DFT results

BaGa2As2 in P2_1/c, (1 0 0) surface plane, Ba-terminated, with As beneath, from the bulk band edges; r2SCAN+rVV10; electron affinity: 1.3 eV
ZnGa2O4 in Imma, (0 0 1) surface plane, terminated by half a layer of Ga2O4, with Ga beneath, from the bulk band edges; DFT-r2SCAN; electron affinity: 6.4 eV
ordered In0.25Al0.75P in P-43m, (2 1 0) surface plane, terminated by half a layer of Al, with P, Al (out of InAl) and P beneath, from the bulk band edges; DFT-HSE06; electron affinity: 4.0 eV
kesterite-type Ag2ZnGeS4, (1 1 2) surface plane, S-terminated, with 2 S beneath, from the bulk band edges; DFT-r2SCAN; electron affinity: 5.0 eV
Ca5SnTe6 in C2/m, (1 0 1) surface plane, terminated by Ca3SnTe4 (out of Ca5SnTe6), with Ca5SnTe6 beneath, from the bulk band edges; r2SCAN+rVV10; electron affinity: 2.9 eV
NdP5 in P2_1/m, (1 1 0) surface plane, P-terminated, with P and P beneath, from the bulk band edges; DFT-r2SCAN (remark: 4f levels left out); electron affinity: 5.0 eV
BaSi6N8 in Imm2, (1 1 0) surface plane, terminated by half a layer of Ba, with N beneath, from the bulk band edges; DFT-HSE06; electron affinity: 0.1 eV
CaSeO3 in P2_1/c, (1 0 -1) surface plane, O-terminated, with O and CaO beneath, from the bulk band edges; DFT-r2SCAN; electron affinity: 2.1 eV
LiNbO3-type ZnTiO3 in R3c, (11-20) surface plane, terminated by half a layer of O, with half a layer of O and O beneath, from the bulk band edges; DFT-HSE06; electron affinity: 3.0 eV
AgIn2AsTe2 in I-4m2, (1 1 6) surface plane, AgIn2AsTe2-terminated, with AgIn2AsTe2 beneath, from the bulk band edges; DFT-HSE06; electron affinity: 4.8 eV
Ca5Ge3O11 in P-1, (001) surface, ending in half a plane of Ca over O, from the bulk band edges; DFT-HSE06; electron affinity: -0.4 eV
Ca2CrVO7 in Cm, (010) surface, ending in Ca over 2 O, from the bulk band edges; r2SCAN+U; electron affinity: 3.5 eV
SrMg2Bi2 in P-3m1, (0001) surface, ending in Mg over Bi, from the bulk band edges; r2SCAN+rVV10; electron affinity: 2.8 eV
Mg2Si in Fm-3m, (3 3 1) surface plane, Mg-terminated, with Si beneath, from the bulk band edges; DFT-r2SCAN; electron affinity: 3.4 eV
YMoN3 in C2/c, (1 1 0) surface plane, terminated by half a layer of N, with Y beneath, from the bulk band edges; DFT-HSE06; electron affinity: 3.3 eV
GeSb4Se7 in P-3m1, (0001) surface plane, Se-terminated, with Sb, Se and Sb beneath, from the bulk band edges; r2SCAN+rVV10; electron affinity: 4.8 eV
BaPdF4 in I4/mcm, (0 0 1) surface plane, terminated by half a layer of Pd, with 2 F beneath, from the bulk band edges; DFT-HSE06; electron affinity: 4.5 eV
CdZn2S3 in Cc, (101) surface, ending in S over CdZn2S, from the bulk band edges; DFT-r2SCAN; electron affinity: 4.0 eV
ZnBeSe2 in Pna21, (100) surface, ending in ZnBeSe2 over ZnBeSe2, from the bulk band edges; DFT-r2SCAN; electron affinity: 2.9 eV
Nd2Te3 in Pnma, (001) surface, ending in half a plane of Nd over Te, from the bulk band edges; DFT-HSE06 (remark: 4f levels left out); electron affinity: 4.1 eV
Co3Se4O10Cl2 in C2/m, (0 1 0) surface plane, CoCl2-terminated, with 3 O beneath, from the bulk band edges; r2SCAN+U; electron affinity: 4.0 eV
BaMoO4 in I4_1/amd, (1 0 1) surface plane, Ba-terminated, with 2 O beneath, from the bulk band edges; DFT-HSE06; electron affinity: 1.2 eV
C16H14CaN2O4 in C2/c, (11-1) surface, ending in O (out of COH2) over H, half a plane of H, CH2 (out of COH2) and C3OH, from the bulk band edges; DFT-HSE06; electron affinity: 2.6 eV
ordered Hf0.75Zr0.25O2 in I-42m, (1 1 4) surface plane, terminated by half a layer of O, with half a layer of O and HfZr beneath, from the bulk band edges; DFT-HSE06; electron affinity: 2.9 eV